- HSF (P2_12_12_1, no. 19): r2SCAN+D3(BJ) (remark: doubtful: it relaxed to a cell whose proportions differ from the given one's by over 8%) volume 12.2 Å³/atom
- Sc2SbBi (P6_3/mmc, no. 194), P = 1 GPa: DFT (PBEsol) volume 25.2 Å³/atom
- TiPd2 (I4/mmm, no. 139), +2% strain applied along the [100] axis: EAM (force field) volume 16.3 Å³/atom
- ordered TaW1.5Mo0.5 (Amm2, no. 38): r2SCAN+SOC volume 16.5 Å³/atom